amorphous InGaZnO4 (a-InGaZnO4), In atom (bonded to 5 O; 3.66 Å from the defect) at an O vacancy (charge +2; the missing O was bonded to 1 In and 3 Zn; nearest metals Zn at 2.2 Å, In at 2.2 Å, Zn at 2.4 Å, Zn at 2.5 Å and Zn at 3.3 Å)
functional: DFT (r2SCAN)
remark: not checked against measurements; a learned potential made the glass; without the cell's charged background, about 0.2 eV higher per unit of positive charge; with the core hole its sign may differ
In 1s BE shift (initial state only) vs. mean In BE of the defect-free film: 0.23 eV
In 1s binding energy shift in the initial-state approximation, relative to the same atom without the defect: 0.28 eV